Computed values

Crystal & System & Functional & Remark & Oxygen-17 quadrupolar coupling C_Q [MHz] \\
\hline
amorphous InGaZnO4 (cooled at 3 K/ps) & O atom (bonded to 1 In, 2 Ga and 1 Zn; 3.37 Å from the defect) at an O vacancy holding one H (charge -1; as H on metal; the missing O was bonded to 2 In and 1 Zn; nearest metals Zn at 1.4 Å, Ga at 1.5 Å, In at 2.4 Å, Zn at 2.9 Å and Zn at 3.5 Å) & HSE06 on r2SCAN geometries & such values missed their lab check; a learned potential made the glass; metals trap two of the electrons, and in HSE06 such forms are almost never as stable as charge +1 & -2.28 \\